crystal, case, theory, remark, result
reaction CoCp(CO)2* + H* → Co(CO)2* + CpH* on Co(0001), -, harmonic transition-state theory on r²SCAN+rVV10//rev-vdW-DF2, "the same calculation in rev-vdW-DF2 missed its lab check on barriers; its magnetic state may differ from rev-vdW-DF2's; only an estimate, as no saddle converged", log10 of the forward rate constant in site⁻¹ s⁻¹ at 200 °C and unit coverages -10.4; log10 of the forward rate constant in site⁻¹ s⁻¹ at 300 °C and unit coverages -6.2; log10 of the forward rate constant in site⁻¹ s⁻¹ at 400 °C and unit coverages -3.3; log10 of the backward rate constant in site⁻¹ s⁻¹ at 300 °C and unit coverages -0.9
reaction Ru(C2H5)Cp(CO)2* → Ru(cyclo[CCHCHCHCH])(C2H5)(CO)2* + H* on Ru(0001) precovered with 1.9 (Cp) per nm², periodic surface cell of 1.59 square nanometres, harmonic transition-state theory on rev-vdW-DF2, "this method missed its lab check on clean surfaces' barriers; may be too fast, as any rise to the separated fragments isn't counted", "log10 of the rate constant of the forward reaction in s⁻¹ at 200 °C 11.5; log10 of the rate constant of the forward reaction in s⁻¹ at 300 °C 11.7; log10 of the rate constant of the forward reaction in s⁻¹ at 400 °C 11.8; common logarithm of the reaction probability per surface collision from the gas phase at 300 °C, layer blocking not included 0.0"
dissociation of adsorbed CH3C(CH2)OH into adsorbed CH3C(CH)OH and H on Mo(110), -, harmonic transition-state theory on optB88-vdW//rev-vdW-DF2, the same calculation in rev-vdW-DF2 missed its lab check on barriers, log10 of the rate constant of the forward reaction in s⁻¹ at 200 °C 10.0; log10 of the rate constant of the forward reaction in s⁻¹ at 300 °C 10.6; log10 of the rate constant of the forward reaction in s⁻¹ at 400 °C 11.1; log10 of the backward rate constant in site⁻¹ s⁻¹ at 300 °C and unit coverages 4.7; log10 of the probability of reaction per surface impingement from the gas at 300 °C 0.0
reaction of Al(N(CH3)2)2* with RuCl4* to form Al(N(CH3)2)2Cl* and RuCl3* on Al-terminated RuAl(100), -, harmonic transition-state theory on RPBE//rev-vdW-DF2, "close to its periodic image, so may depend on the cell's size", log10 of the forward rate constant in site⁻¹ s⁻¹ at 200 °C and unit coverages 8.3; log10 of the forward rate constant in site⁻¹ s⁻¹ at 300 °C and unit coverages 9.0; log10 of the forward rate constant in site⁻¹ s⁻¹ at 400 °C and unit coverages 9.5
dissociation step *CH2CNC → *CH2C + *CN on the (111) facet of Rh, -, harmonic transition-state theory on RPBE//rev-vdW-DF2, -, log10 of the rate constant of the forward reaction in s⁻¹ at 200 °C 8.1; log10 of the rate constant of the forward reaction in s⁻¹ at 300 °C 9.1; log10 of the rate constant of the forward reaction in s⁻¹ at 400 °C 9.7; log10 of the backward rate constant in site⁻¹ s⁻¹ at 300 °C and unit coverages 3.4
β-Mo2N(001) surface reaction MoO(NH2)Cl(ad) + H(ad) → MoO(NH2)(ad) + HCl(ad) (Mo/N termination), -, harmonic transition-state theory on r²SCAN+rVV10//rev-vdW-DF2, "the same calculation in rev-vdW-DF2 missed its lab check on barriers; only an estimate, as no saddle converged", log10 of the forward rate constant in site⁻¹ s⁻¹ at 200 °C and unit coverages -25.3; log10 of the forward rate constant in site⁻¹ s⁻¹ at 300 °C and unit coverages -18.5; log10 of the forward rate constant in site⁻¹ s⁻¹ at 400 °C and unit coverages -13.7; log10 of the backward rate constant in site⁻¹ s⁻¹ at 300 °C and unit coverages -2.7
SiHCl(a) → SiCl(a) + H(a) on CoSi(100)-Co/Si, -, harmonic transition-state theory on optB88-vdW//rev-vdW-DF2, the same calculation in rev-vdW-DF2 missed its lab check on barriers, log10 of the rate constant of the forward reaction in s⁻¹ at 200 °C 10.7; log10 of the rate constant of the forward reaction in s⁻¹ at 300 °C 11.2; log10 of the rate constant of the forward reaction in s⁻¹ at 400 °C 11.5; log10 of the backward rate constant in site⁻¹ s⁻¹ at 300 °C and unit coverages 11.4
the reaction CH2* → CH* + H* on Ni/Si-terminated NiSi(111), -, harmonic transition-state theory on optB88-vdW//rev-vdW-DF2, the same calculation in rev-vdW-DF2 missed its lab check on barriers, log10 of the rate constant of the forward reaction in s⁻¹ at 200 °C 1.0; log10 of the rate constant of the forward reaction in s⁻¹ at 300 °C 3.1; log10 of the rate constant of the forward reaction in s⁻¹ at 400 °C 4.7; log10 of the backward rate constant in site⁻¹ s⁻¹ at 300 °C and unit coverages 2.4
reaction Ir(CH3NC(CH2)NCH3)* → Ir* + CH3NC(CH2)NCH3* on Si-terminated IrSi(011) (axes b < a < c), -, harmonic transition-state theory on rev-vdW-DF2, this method missed its lab check on barriers, log10 of the rate constant of the forward reaction in s⁻¹ at 200 °C 0.5; log10 of the rate constant of the forward reaction in s⁻¹ at 300 °C 2.7; log10 of the rate constant of the forward reaction in s⁻¹ at 400 °C 4.3; log10 of the backward rate constant in site⁻¹ s⁻¹ at 300 °C and unit coverages 9.1
reaction Ti(CH3)Cl3* + Si* → Ti(CH3)Cl2* + SiCl* on Si-terminated C54-TiSi2(111), -, harmonic transition-state theory on rev-vdW-DF2, "this method missed its lab check on barriers; the surface itself rearranges; the barrier may be too low, as DFT didn't follow the whole path", log10 of the forward rate constant in site⁻¹ s⁻¹ at 200 °C and unit coverages 6.8; log10 of the forward rate constant in site⁻¹ s⁻¹ at 300 °C and unit coverages 7.8; log10 of the forward rate constant in site⁻¹ s⁻¹ at 400 °C and unit coverages 8.5
reaction Cu(P(CH3)3)(acac)* + H* → Cu(P(CH3)3)* + Hacac* on Cu(111), "Hacac: acetylacetone (enol), acac: acetylacetonate", harmonic transition-state theory on rev-vdW-DF2, "this method missed its lab check on barriers; the path may rise further; only an estimate, as no saddle converged", log10 of the forward rate constant in site⁻¹ s⁻¹ at 200 °C and unit coverages 4.6; log10 of the forward rate constant in site⁻¹ s⁻¹ at 300 °C and unit coverages 6.2; log10 of the forward rate constant in site⁻¹ s⁻¹ at 400 °C and unit coverages 7.4; log10 of the backward rate constant in site⁻¹ s⁻¹ at 300 °C and unit coverages 8.1
dissociation step *(CH3)2NNH2 → *N(CH3)2 + *NH2 on the (110) facet of W, -, harmonic transition-state theory on rev-vdW-DF2, this method missed its lab check on barriers, log10 of the rate constant of the forward reaction in s⁻¹ at 200 °C 11.0; log10 of the rate constant of the forward reaction in s⁻¹ at 300 °C 11.4; log10 of the rate constant of the forward reaction in s⁻¹ at 400 °C 11.7; log10 of the backward rate constant in site⁻¹ s⁻¹ at 300 °C and unit coverages -10.7; log10 of the probability of reaction per surface impingement from the gas at 300 °C 0.0
reaction Ir(CH2CHCHCH2)(Cp)* → Ir(Cp)* + CH2CHCHCH2* on Ir(111), -, harmonic transition-state theory on optB88-vdW//rev-vdW-DF2, "the same calculation in rev-vdW-DF2 missed its lab check on barriers; only an estimate, as no saddle converged", log10 of the rate constant of the forward reaction in s⁻¹ at 200 °C 6.4; log10 of the rate constant of the forward reaction in s⁻¹ at 300 °C 7.5; log10 of the rate constant of the forward reaction in s⁻¹ at 400 °C 8.2; log10 of the backward rate constant in site⁻¹ s⁻¹ at 300 °C and unit coverages -19.4; log10 of the probability of reaction per surface impingement from the gas at 300 °C -1.3
dissociation of adsorbed MoOCl4 into MoCl4* and O* on Si-terminated Mo5Si3(110), -, harmonic transition-state theory on rev-vdW-DF2, this method missed its lab check on barriers; it probably has a faster way to split; further bonds break past the saddle, log10 of the rate constant of the forward reaction in s⁻¹ at 200 °C 9.7; log10 of the rate constant of the forward reaction in s⁻¹ at 300 °C 10.2; log10 of the rate constant of the forward reaction in s⁻¹ at 400 °C 10.6; log10 of the probability of reaction per surface impingement from the gas at 300 °C 0.0
surface reaction cyclo[CCHCHCHCHCH]* → CHCHCHCHCCH* over the N/Ti-terminated (100) plane of TiN, -, harmonic transition-state theory on rev-vdW-DF2, this method missed its lab check on barriers, "log10 of the rate constant of the forward reaction in s⁻¹ at 200 °C -15.4; log10 of the rate constant of the forward reaction in s⁻¹ at 300 °C -10.5; log10 of the rate constant of the forward reaction in s⁻¹ at 400 °C -7.0; log10(k_−1/s⁻¹), reverse step, T = 300 °C 6.7"
the reaction Al(hfac)I2* → AlI2* + hfac* on Al-terminated θ-CuAl2(001), hfac: hexafluoroacetylacetonate, harmonic transition-state theory on RPBE//rev-vdW-DF2, an adsorbate has partly split, log10 of the rate constant of the forward reaction in s⁻¹ at 200 °C 6.9; log10 of the rate constant of the forward reaction in s⁻¹ at 300 °C 8.0; log10 of the rate constant of the forward reaction in s⁻¹ at 400 °C 8.7
Co(CH3N(CH2)CH2CH2N(CH3)CH3)* → Co* + CH3N(CH2)CH2CH2N(CH3)CH3* on CoAl(110) (mixed Al/Co termination), -, harmonic transition-state theory on RPBE//rev-vdW-DF2, the program warned about an electronic state; DFT didn't follow the whole path; the saddle is mainly another motion than the bond's breaking, log10 of the rate constant of the forward reaction in s⁻¹ at 200 °C -0.1; log10 of the rate constant of the forward reaction in s⁻¹ at 300 °C 2.3; log10 of the rate constant of the forward reaction in s⁻¹ at 400 °C 4.0
the reaction Ni(acac)2* → Ni(CH3C(O)CC(CH3)O)(acac)* + H* on Al/Ni-terminated NiAl(110) precovered with 21.9 Ni per nm², "1.64 nm² cell, acac: acetylacetonate", harmonic transition-state theory on RPBE//rev-vdW-DF2, "the program warned about an electronic state; the surface itself rearranges; may include the slab's own magnetism; may be too fast, as any rise to the separated fragments isn't counted", log10 of the rate constant of the forward reaction in s⁻¹ at 200 °C -3.1; log10 of the rate constant of the forward reaction in s⁻¹ at 300 °C -0.4; log10 of the rate constant of the forward reaction in s⁻¹ at 400 °C 1.6
the reaction Ti(N(CH3)2)* → Ti* + N(CH3)2* on Al-terminated γ-TiAl(110), -, harmonic transition-state theory on RPBE//rev-vdW-DF2, may include the slab's own magnetism, log10 of the rate constant of the forward reaction in s⁻¹ at 200 °C 2.1; log10 of the rate constant of the forward reaction in s⁻¹ at 300 °C 3.9; log10 of the rate constant of the forward reaction in s⁻¹ at 400 °C 5.2; log10 of the backward rate constant in site⁻¹ s⁻¹ at 300 °C and unit coverages 9.8
the reaction Mo(CH3C(CH2)(CH3)N)((CH3)3CN)* → Mo((CH3)3CN)* + CH3C(CH2)(CH3)N* on Si-terminated Mo3Si(110), -, harmonic transition-state theory on RPBE//rev-vdW-DF2, -, log10 of the rate constant of the forward reaction in s⁻¹ at 200 °C 3.5; log10 of the rate constant of the forward reaction in s⁻¹ at 300 °C 5.3; log10 of the rate constant of the forward reaction in s⁻¹ at 400 °C 6.5; log10 of the backward rate constant in site⁻¹ s⁻¹ at 300 °C and unit coverages 7.7
the reaction SiH3F* → SiH2F* + H* on Si-terminated TaSi2(10-12), -, harmonic transition-state theory on r²SCAN+rVV10//rev-vdW-DF2, the same calculation in rev-vdW-DF2 missed its lab check on barriers, log10 of the rate constant of the forward reaction in s⁻¹ at 200 °C 12.7; log10 of the rate constant of the forward reaction in s⁻¹ at 300 °C 12.8; log10 of the rate constant of the forward reaction in s⁻¹ at 400 °C 12.9; log10 of the backward rate constant in site⁻¹ s⁻¹ at 300 °C and unit coverages 9.7; log10 of the probability of reaction per surface impingement from the gas at 300 °C 0.0
elementary step CCHCC* → CHC* + C2* on IrAl(110) with mixed Al/Ir termination, -, harmonic transition-state theory on rev-vdW-DF2, this method missed its lab check on barriers, log10 of the rate constant of the forward reaction in s⁻¹ at 200 °C 0.9; log10 of the rate constant of the forward reaction in s⁻¹ at 300 °C 3.0; log10 of the rate constant of the forward reaction in s⁻¹ at 400 °C 4.4; log10 of the backward rate constant in site⁻¹ s⁻¹ at 300 °C and unit coverages 1.8
the reaction SiCl3* → SiCl2* + Cl* on Si-terminated CoSi2(111), -, harmonic transition-state theory on r²SCAN+rVV10//rev-vdW-DF2, the same calculation in rev-vdW-DF2 missed its lab check on barriers, log10 of the rate constant of the forward reaction in s⁻¹ at 200 °C 9.5; log10 of the rate constant of the forward reaction in s⁻¹ at 300 °C 10.1; log10 of the rate constant of the forward reaction in s⁻¹ at 400 °C 10.5; log10 of the backward rate constant in site⁻¹ s⁻¹ at 300 °C and unit coverages 9.1
dissociation of adsorbed SiI3 into SiI2* and I* on Si-terminated NbSi2(10-12), -, harmonic transition-state theory on rev-vdW-DF2, this method missed its lab check on barriers, log10 of the rate constant of the forward reaction in s⁻¹ at 200 °C 11.8; log10 of the rate constant of the forward reaction in s⁻¹ at 300 °C 11.9; log10 of the rate constant of the forward reaction in s⁻¹ at 400 °C 12.0